Simulation summary

Compound & Symmetry & System & Method & Remark & Result \\
\hline
monoclinic HfO$_{2}$ & P2$_{1}$/c, monoclinic & nearest-neighbor C$_{\mathrm{O}}$–N$_{\mathrm{O}}$ pair, charge +2, spin 1/2, on the O site with 3 Hf at a mean 2.08 Å and the O site with 3 Hf at a mean 2.08 Å, about C1 symmetry, nucleus: Hf with 6 O at 2.03 to 2.21 Å and 1 N at 2.37 Å, 3.5 Å from the atom with the most spin & r2SCAN on HSE06 geometries & hardly checked against measurements for such a metal; the orbital term is left out, and may be large; the isotropic part lacks core polarization & isotropic ¹⁷⁷Hf hyperfine coupling a 4.56 MHz; axial ¹⁷⁷Hf hyperfine coupling b (A∥ = a + 2b) 1.42 MHz \\
beta-Si3N4 & P63/m & interstitial O, charge -1, spin 1/2, about Cs symmetry, nucleus: Si with 1 O at 1.76 Å and 4 N at 1.77 to 1.92 Å, 1.76 Å from the atom with the most spin & DFT-HSE06 & this charge is never the stable one; the isotropic part lacks core polarization & principal ²⁹Si hyperfine value (smallest in size) 27.5 MHz; principal ²⁹Si hyperfine value (middle in size) 29.0 MHz; principal ²⁹Si hyperfine value (largest in size) 29.1 MHz \\
parallel-stacked bilayer WS$_{2}$ in AbA BcB registry & - & stacking order: bottom → top, anions: uppercase & rev-vdW-DF2 & not checked against measurements & valence band maximum relative to the vacuum above -5.585 eV; conduction band minimum relative to the vacuum above -4.164 eV \\
splitting of surface-bound Si$_{2}$H$_{6}$ into 2 surface-bound SiH$_{3}$ fragments on rhodium(111) with a pre-existing chlorine coverage of 4.0 atoms per nm² & - & slab cell with a surface area of 1.01 nm² & r2SCAN+rVV10//rev-vdW-DF2 & the same calculation in rev-vdW-DF2 missed its lab check on clean surfaces' barriers; an adsorbed state may be short-lived; the path may rise further; only an estimate, as no saddle converged; the slab's lower magnetic state isn't used; further bonds break past the saddle & reverse activation barrier from the separately adsorbed products 3.96 eV \\
the reaction RhI* → Rh* + I* on Si-terminated MnP-type RhSi(011) (axes b < a < c) & - & - & r2SCAN+rVV10//rev-vdW-DF2 & this method puts whole depositions too far uphill & reaction energy (each species adsorbed separately) 0.68 eV \\
Si(001)-(2×1) slab with the remaining surface sites passivated by hydrogen & - & band of the rock of SiH3 bonded to Ge (2 modes per cell) at the reacting site after the step SiH3CH3(g) → SiH3* + CH3* (at the two atoms of one dimer (bare Ge and bare Ge)), 2.4 nm² per periodic cell & rev-vdW-DF2 & the product may have lower forms & harmonic wavenumber (intensity-weighted mean) 485 cm-1 \\
monoclinic ZrO2 & P21/c & N on O's site next to a vacancy of O, in its lowest form at each charge & DD-r2SCAN & not checked against measurements & relaxation volume (charge 0) 1.0 Å³ \\
CsCl-type AgY & - & r2SCAN-relaxed structure & r2SCAN with spin–orbit coupling + Boltzmann transport with a constant relaxation time & the same calculation in r2SCAN missed its lab check on Hall coefficients for a constant mean free path & ordinary weak-field Hall coefficient at 295 K (negative if electron-like) 0.968 ×10⁻¹⁰ m³/C \\
bare Mo(110) surface & - & surface Mo atom (bonded to 2 H and 10 Mo, and to Si of the adsorbate; 0.1 Å above the adsorbate-free surface's top heavy atom) beside reacted trisilylamine (split into H7NSi3 (on Mo) and 2 × H (on Mo)), surface coverage 0.89 nm⁻² & r2SCAN+rVV10 & other products may be lower & shortest bond length Mo-H 1.89 Å; longest bond length Mo-H 1.99 Å; shortest bond length Mo-Mo 2.73 Å; longest bond length Mo-Mo 3.19 Å; bond length Mo-Si (to the adsorbate) 2.53 Å \\
P21/c monoclinic phase of Hf$_{0.5}$Zr$_{0.5}$O$_{2}$ with Bi dopants at 18.8% of cation sites and charge-neutralizing O vacancies at 4.69% of sites & - & zero external stress, random alloy modelled by one Hf$_{13}$Zr$_{13}$Bi$_{6}$O$_{61}$ SQS & r2SCAN+rVV10 & not checked against measurements & energy relative to the polar Pca21 phase 23.6 meV per formula unit \\
bare W(110) & - & reaction [C5H7O2]* + HfCp2Cl2 → Cl* + [C5H7O2]Hf(C5H5)2Cl* (HfCp2Cl2 = dichlorobis(cyclopentadienyl)hafnium) at a full inhibitor layer of acetylacetone (enol) (bound by Hacac → C5H7O2* + ½ H2; 2.7 per nm²), 1.48 nm² cell, gas at 10 Pa & transition-state theory on r2SCAN+rVV10 & not checked against measurements; an unconfirmed saddle; with estimated vibrations & log10 of the prefactor of the reaction from the adsorbed state in s⁻¹ (250 °C) 12.0; log10 of the rate constant of the reaction from the adsorbed state in s⁻¹ (250 °C) -8.9 \\
Al$_{3}$Sc(111), Al/Sc-terminated: cyclo[CCHCHCHCH]* → cyclo[CCCHCHCH]* + H* & - & - & optB88-vdW//rev-vdW-DF2 & not checked against measurements & reaction energy (each species adsorbed separately) -0.16 eV \\
reaction HBr* → Br* + H* on Si-terminated ZrSi2(021) (axes c < a < b) & - & - & harmonic transition-state theory on RPBE//rev-vdW-DF2 & the saddle is mainly another motion than the bond's breaking & log10 of the backward rate constant in s⁻¹ (300 °C, per site at unit coverages) -3.2; log10 of the reaction probability per collision from the gas (300 °C) -3.5 \\
clean 2×1 Ge(001) with all top-layer sites occupied by silicon & - & reaction SiHCl3(g) → SiHCl2* + Cl* (dissociative adsorption; the two halves go to facing atoms of two dimer rows) at whichever two nearby dimer atoms give the lowest path (bare Si and bare Si), in-plane supercell area 2.56 nm² & transition-state theory on r2SCAN+rVV10 & this method missed its lab check on barriers; a barrierless path may exist & log10 of the rate of crossing the barrier in s⁻¹ (from the gas at 1 Torr, per free site, 300 °C) 3.1; log10 of the rate of crossing the barrier in s⁻¹ (from the gas at 1 Torr, per free site, 400 °C) 2.8; log10 of the rate of crossing the barrier in s⁻¹ (from the gas at 1 Torr, per free site, 500 °C) 2.6; log10 of the rate constant of crossing the barrier in s⁻¹ (from the adsorbed state, 300 °C) 10.6; log10 of the rate constant of crossing the barrier in s⁻¹ (from the adsorbed state, 400 °C) 10.9; log10 of the rate constant of crossing the barrier in s⁻¹ (from the adsorbed state, 500 °C) 11.0 \\
Ti at the Cu(111)/Ti-terminated TiN(111) coincidence interface & - & 0.66 nm² of interface per solute atom, surface cell ratio 4:3, relative rotation 30°, residual TiN strain -2.4% / -2.4% & DFT-r2SCAN & not checked against measurements; an idealized interface, with no sites tried inside the TiN; the conductor would break within itself first & free-surface segregation energy from a substitutional site in bulk Cu (negative if bound) (solute on the TiN fracture surface) 0.44 eV \\
one H2 molecule on free-standing monolayer h-BN with a single N vacancy & - & the relaxed defect's two sides differ, and one is called the upper & rev-vdW-DF2 on r2SCAN+rVV10 geometries & r2SCAN+rVV10 missed its lab check on the few such cases measured; one such state, which may not be the lowest & energy relative to the free gas (dissociated and chemisorbed) -1.32 eV \\